bare (0001)-oriented titanium surface, surface Ti atom (bonded to 9 Ti, and to O of the adsorbate; level with the adsorbate-free surface's top heavy atom) beside reacted EtOH (split into C2H5O (on Ti) and H (on Ti)), coverage 0.84 per nm²; r2SCAN+rVV10 (remark: other products may be lower); shortest Ti-Ti bond distance 2.76 Å; largest bonded Ti–Ti distance 2.98 Å; d(Ti–O_ads) 1.99 Å